Calculated properties

With r²SCAN+rVV10, we obtain for Ca<sub>4</sub>P<sub>2</sub>O(001) covered by Ag<sub>2</sub>F(10-10) a shortest distance across of 2.16 Å and an interface dipole of 1.22 eV. Calculations on SiC<sub>2</sub>N<sub>4</sub>(100) on top of CdTe(100), coincidence cell 2 with r²SCAN+rVV10 with HSE06 band edges yield a valence offset (film less substrate) of -1.69 eV and a conduction offset (film less substrate) of 2.58 eV. With r²SCAN+rVV10 with HSE06 band edges, we obtain for Cr<sub>3</sub>C(001) deposited on SiO<sub>2</sub>(100) (P4<sub>1</sub>2<sub>1</sub>2) (remark: this method failed a lab check: a barrier's change between two metals on one substrate) an electron barrier of 2.43 eV and a hole barrier of 5.13 eV. With r²SCAN+rVV10, we obtain for P21/c PrCuS2(001) on F-43m BAs(110) a work of separation of 0.958 J/m², a shortest distance across of 1.90 Å and an interface dipole of -0.154 eV. With r²SCAN+rVV10, we obtain for Pm-3m Cu3Au(100) on P4/nmm LaSF(001) a shortest distance across of 2.36 Å and an interface dipole of 0.0296 eV. With r2SCAN, we obtain for Hf in Cu at 600 K a free energy of segregation to grain boundaries of -0.857 eV, a segregation energy at the deepest site of -1.05 eV and a volume added per dissolved atom of 10.8 Å³. With r²SCAN+rVV10, we obtain for the Ti(0001)/1L-PtSe<sub>2</sub> contact (remark: the sheet didn't stay whole) a unrelaxed work of separation of 4.63 J/m², a spacing of 1.95 Å, a work function of the contact of 4.63 eV and a change of vacuum level on adding the sheet of 0.637 eV. With r²SCAN+rVV10 with HSE06 band edges, we obtain for monolayer PtSe<sub>2</sub> stacked on monolayer Mo<sub>0.5</sub>W<sub>0.5</sub>S<sub>2</sub> an electron barrier from the lower sheet into the upper of -0.144 eV. Calculations on Ti<sub>3</sub>AlN(100) deposited on SrZn<sub>2</sub>As<sub>2</sub>(10-11) with r²SCAN+rVV10 with HSE06 band edges (remark: this method failed a lab check: a barrier's change between two metals on one substrate) yield an electron barrier of 0.425 eV and a hole barrier of 0.662 eV. Calculations on InGaP<sub>2</sub>(112) [zincblende (110)] covered by HfN(100) with r²SCAN+rVV10 (remark: this method failed a lab check: work of separation) yield a work of separation of 1.74 J/m². Calculations on Mn5Co6Ga in Cmmm with r2SCAN yield a density of 8.45 g/cm³, an energy above competing phases of 53 meV/atom, a cohesive energy of 4.09 eV/atom and a states at Fermi level of 0.59 per eV per atom. Calculations on ScPtSb(110) covered by SiGe(110) with r²SCAN+rVV10 yield a work of separation of 1.89 J/m², a shortest distance across of 2.36 Å and an interface dipole of 0.821 eV.